Calculations on C₂₀H₁₈CdN₈O₁₀ (#2) with r²SCAN+rVV10 yield an average net Bader charge per Cd atom of 1.45 e, an average net Bader charge per C atom of 0.72 e, an average net Bader charge per O atom of -1.20 e, an average net Bader charge per N atom of -1.31 e and an average net Bader charge per H atom of 0.37 e.